Formula; Space group; Case; Theory; Result
CrV₃Ba₂As₄; P4₂/mcm, No. 132; -; r²SCAN; "G-modulus 34 GPa; elastic modulus 85 GPa"
ordered BiSb₁.₅P₁.₅; P1, No. 1; -; r2SCAN+rVV10; "mass density 6.42 g/cm³; energy relative to the most stable decomposition products 23 meV/atom; cohesive energy of the solid 3.00 eV per atom; density of states at the Fermi level 0.02 per eV per atom"
TiIn2C; P4/nmm; -; r²SCAN; cell volume per atom 18.5 Å3/atom
In₅Gd₃O₁₂; P6̄m2, No. 187; -; HSE; calculated Eg^dir 2.45 eV
ScSn2Bi3; Pbam; -; r2SCAN+rVV10; "mass density 8.64 g/cm³; energy relative to the most stable decomposition products 78 meV/atom; cohesive energy of the solid 3.34 eV per atom; density of states at the Fermi level 0.45 per eV per atom"
Ga₃Co₄Cr₄; I4/mmm, No. 139; double counting: fixed, kelvin: 600; PBEsol+DMFT at 600 K with a fixed double counting; DMFT magnetic-ion character of the band-edge states (lesser of the two edge values, 0 if there is no gap or a broad band defines it) 0.00 %
Ti₁₅YO₂₄; P1, No. 1; -; r2SCAN+U; "largest atomic magnetic moment 0.73 Bohr magnetons; magnetic polarization J 0.39 T; energy advantage of parallel spin alignment over the best alternative arrangement 1 meV per magnetic atom"
Ni2HfO5; Pbam; -; HSE; cell volume per atom 9.7 Å3/atom
ZnCuMnP₂; Immm, No. 71; -; r2SCAN+rVV10; formation energy per atom -0.08 eV per atom
Bi3NbO5; I4mm; -; r2SCAN+rVV10; calculated band-gap energy 0.00 eV
SrNaSb; F4̄3m, No. 216; type: ZrBeSi; derived from the RPA on a second structure type (on r2SCAN's orbitals); magnitude of the RPA energy difference from the ZrBeSi-type phase 15 meV/atom
InGa3N4; Pmc21; light: 520, lifetime: 1, gap: HSE06, bands: semilocal; AMSET (on r2SCAN's bands); "μe in the photovoltaic cell 1994.6 cm²/(V s); hole mobility in the cell 65.6 cm²/(V s)"